Computed values

Task: estimate the r2SCAN+rVV10 result for Pt (platinum).
Answer: spin moment of Pt 0.00 μB